Simulation summary

When an O atom (bonded to 4 In; 3.15 Å from the defect) at an O vacancy (charge +2; the missing O was bonded to 3 In; nearest metals In at 2.1 Å, In at 2.1 Å, In at 2.7 Å, Zn at 3.0 Å and In at 3.8 Å) in amorphous In-Zn oxide (In:Zn = 5:1) is calculated with r2SCAN meta-GGA (remark: not checked against measurements; a learned potential made the glass; without the cell's charged background, about 0.2 eV higher per unit of positive charge; with the core hole its sign may differ), the ΔEB(O 1s, initial state) with respect to the pristine-film O average is 0.41 eV and the ΔEB(O 1s, initial state) with respect to the same site in the defect-free cell is 0.04 eV.
When Ge diffusion along the (11-21)[1-100] symmetric tilt grain boundary in hcp Ru is calculated with r2SCAN meta-GGA (remark: this method missed its lab check), the segregation energy, E_seg, with respect to the most stable bulk site in Ru (negative for attraction) is -0.71 eV.
When an N atom (bonded to 2 C and Ti, and to Ge of the surface; one of 2 alike) of intact adsorbed Ti(NMe2)4 on bare Ge(100), with buckled dimers (p(2×2)) (coverage 0.78 per nm²) is calculated with PBEsol ΔSCF on r²SCAN+rVV10 geometries (remark: not checked against measurements), the N 1s XPS chemical shift vs. N bonded to 2 C and Ti in gas-phase Ti[N(CH3)2]4 is 0.71 eV.
We ran LAK on r²SCAN geometries on an O atom (bonded to 3 Ga; 3.09 Å from the defect) at an O vacancy with two H 4.0 and 5.8 Å away (charge +2; as one H on metal and a hydroxyl; the missing O was bonded to 3 Ga; the metals nearest to the vacant site are Ga at 2.1 Å, Ga at 2.2 Å, Ga at 2.6 Å, Ga at 2.8 Å and Ga at 3.0 Å) in amorphous indium gallium oxide with an atomic In:Ga ratio of 1:5 (remark: such values missed their lab check; a learned potential made the glass; includes a lasting rearrangement of the glass) and found that its C_Q(¹⁷O) is 4.73 MHz.
When an O vacancy in amorphous In-Zn oxide (In:Zn = 1:3) (mean over sites) is calculated with r²SCAN + transition-state theory (remark: a learned potential made the glass; not checked against measurements), the base-10 logarithm of the transition-state-theory rate (per second) for the lowest-barrier vacancy hop, q = +2, 100 °C is 5.3.
We ran ωB97M-V/SMD//B3LYP-D4 on the aqueous cleavage of the Si-N bond of SiF3-NHSiH3 (a cluster model of silicon nitride) by acid hydrolysis with H3O⁺ (6 further explicit waters, etchant at 1 mol/L, associative path) (remark: this method missed its lab check) and found that its G(reactant complex) − G(separated reactants) at 25 °C is 32.0 kJ mol⁻¹, its free energy of the Si–O bond-forming transition state TS1 relative to the isolated reactants at 25 °C is 35.5 kJ mol⁻¹, its Gibbs free energy of the first intermediate (adduct) relative to the separated reactants at 25 °C is 21.5 kJ mol⁻¹, its ΔG‡(TS2, H transfer) measured from the separated reactants at 25 °C is 25.5 kJ mol⁻¹, its second-intermediate free energy referenced to the free reactants (adduct, 25 °C) is 19.9 kJ mol⁻¹ and its G_rel of the 3rd TS (H transfer, T = 25 °C, zero at separated reactants) is 21.9 kJ mol⁻¹.
We ran DFT (PBEsol) on the band of the symmetric Mo-C stretch of C bonded to three Mo, O and Ru (mixed with the skeletal bend at C bonded to three Mo, O and Ru; symmetric Ru-C stretch of C bonded to three Mo, O and Ru; the higher in wavenumber of 2 such; one mode per cell) at the reacting site after the step Ru(dmbd)(CO)3 → Ru(dmbd)(CO)2* + CO* (dmbd = 2,3-dimethylbutadiene) on pristine Mo(110) (A_cell = 1.1 nm²) (remark: not checked against measurements; the product may have lower forms) and found that its surface-normal component of the infrared intensity per cell is 13 km/mol.
We ran rev-vdW-DF2//r²SCAN+rVV10 on the reaction HF(g) → HF(surface, split or whole) on hydroxylated monoclinic ZrO2(001), with 7.5 bridging OH per nm², after adsorbing 0.9 HF per nm² (1.07 nm² cell) (remark: not checked against measurements) and found that its coverage-averaged reaction energy, 0 → this coverage is -1.34 eV.
We ran LAK on r²SCAN geometries on an O atom (bonded to 3 In and 1 Zn at 2.11 to 2.18 Å) in a-In–Ga–Zn–O with cation ratio In:Ga:Zn = 4:1:1 (sample 7, generated by quenching, no defect introduced) (remark: such values missed their lab check; a learned potential made the glass) and found that its C_Q(¹⁷O) is -1.45 MHz.
We ran r²SCAN+rVV10 on antipolar orthorhombic (Pbca) HfO2 with Y on 12.5% of the cation sites and compensating vacancies on 3.12% of the O sites, with the dopants clustered on neighbouring sites (unstrained Hf28Y4O62 supercell) (remark: not checked against measurements) and found that its ΔE relative to the polar Pca2_1 phase is -19.1 meV per formula unit.
When a nitrogen-on-carbon substitution adjacent to a carbon-on-silicon antisite in 4H-silicon carbide (4H polytype, charge 0, spin 1/2, on the hexagonal site of C and the quasi-cubic site of Si, about Cs symmetry, nucleus: C with 4 Si at 1.88 to 1.90 Å, 4.41 Å from the atom with the most spin) is calculated with r²SCAN on HSE06 geometries (remark: in a test radical the isotropic part was over 25% off the all-electron value), the isotropic HFCC for ¹³C is 18.9 MHz and the axial component b of the carbon-13 hyperfine tensor (A∥ = a + 2b) is 1.79 MHz.
When an antiparallel bilayer of CdBr2 sliding from AbC AcB to AbC BaC stacking (sites lettered from the bottom, anions in capitals) is calculated with rev-vdW-DF2 (remark: the same calculation in r2SCAN+rVV10 missed its lab check; sensitive to the choice of valence shells), the shear domain wall width (Frenkel-Kontorova model) is 2.85 nm.